Computed values

Task: estimate the HSE06 hybrid DFT result for H_i near SiO2/4H-SiC on the polar (0001) and (0001̄) faces (model 3) (0.1 Å into the amorphous SiO2 from interface 2, the C face, (000-1), of 4H-SiC against SiO2, bonded to 1 C at charge +1, bonded to 1 Si at charge -1) (remark: one site in one model; shallow levels aren't counted; its depth differs with its charge).
Answer: lowest-formation-energy charge state with the Fermi level at the valence band edge of 4H-SiC 1 e and stable defect charge in the n-type limit (E_F = E_CBM) of 4H-SiC -1 e